Computed values

## Pd2Al3 (P-3m1), 0.2 at.% excess Al
r2SCAN + transition-state theory with r2SCAN vibrations results
remark: this method missed its lab check on diffusion in compounds; a lower path may exist
Arrhenius activation energy at 300 °C of the net-transport (not tracer) diffusivity of Pd (in the basal plane): 3.00 eV
log10 of the net-transport (not tracer) diffusivity of Pd in cm²/s at 100 °C (in the basal plane): -38.2
log10 of the net-transport (not tracer) diffusivity of Pd in cm²/s at 300 °C (in the basal plane): -25.7
log10 of the net-transport (not tracer) diffusivity of Pd in cm²/s at 400 °C (in the basal plane): -21.6
prefactor of the net-transport (not tracer) diffusivity of Pd (in the basal plane): 5 cm²/s
activation volume of the net-transport (not tracer) diffusivity of Pd (in the basal plane): -0.05 atomic volumes

## orthorhombic palladium monosilicide (Pnma), stoichiometric composition
RPBE + transition-state theory with r2SCAN vibrations results
remark: the same calculation in r2SCAN missed its lab check on diffusion in compounds; a lower path may exist
Arrhenius activation energy at 300 °C of the net-transport (not tracer) diffusivity of Pd (along b): 2.10 eV
log10 of the net-transport (not tracer) diffusivity of Pd in cm²/s at 100 °C (along b): -30.0
log10 of the net-transport (not tracer) diffusivity of Pd in cm²/s at 300 °C (along b): -20.1
log10 of the net-transport (not tracer) diffusivity of Pd in cm²/s at 400 °C (along b): -17.4